Ge2Si3C5 (Cm) was studied in GGA-PBE, where its average Ge-site bond length (4 nearest neighbors) equals 1.980 Å.
Within GGA-PBE, GeSi2 (C2/m) is found to have an average Ge-site bond length (4 nearest neighbors) of 2.442 Å.
Within GGA-PBEsol, GeSiO4 (P-4m2) (at p = 5 GPa) (remark: doubtful) is found to have an average Ge-site bond length (4 nearest neighbors) of 1.758 Å.
Within r²SCAN, GeSi7 (Pm) is found to have an average Ge-site bond length (4 nearest neighbors) of 2.392 Å.
HfGeO4 (P21/m) was studied in GGA-PBE, where its average Ge-site bond length (4 nearest neighbors) equals 1.849 Å.
GeSi3 (C2/m) was studied in r²SCAN, where its average Ge-site bond length (4 nearest neighbors) equals 2.409 Å.
Within GGA-PBEsol, LaGe2TaO6 (C2/m) is found to have an average Ge-site bond length (4 nearest neighbors) of 2.165 Å.
MgGeZn2O4 (Cm) was studied in GGA-PBEsol, where its average Ge-site bond length (4 nearest neighbors) equals 2.180 Å.
Within GGA-PBEsol, Mg2H2GeO5 (Imm2) (remark: doubtful) is found to have an average Ge-site bond length (4 nearest neighbors) of 1.757 Å.
GeCO4 (Cc) was studied in GGA-PBEsol (remark: doubtful), where its average Ge-site bond length (4 nearest neighbors) equals 1.767 Å.
Within GGA-PBE, Hf3GeO8 (Amm2) (lattice fixed to that of Hf3ZrO8) is found to have an average Ge-site bond length (4 nearest neighbors) of 1.959 Å.
Within GGA-PBE, GeO2 (C2/c) is found to have an average Ge-site bond length (4 nearest neighbors) of 1.759 Å.